First-principles data

[PBEsol ΔSCF on r2SCAN+rVV10 geometries] bare monoclinic HfO2(001), surface Hf atom (bonded to 5 O, and to O of the adsorbate; 1.3 Å below the adsorbate-free surface's top heavy atom) beside intact adsorbed Mo(CO)6, coverage 0.95 per nm² (remark: its lab check passed, but had no case like this; the surface is metastable, as it has a lower form; its calibration, in a metal, may not carry over; a bond of the surface opens; less sure for a transition metal in a compound): EB(Hf 4f7/2) (adsorbate-free surface E_vac = 0, calibrated to one experimental line) = 21.67 eV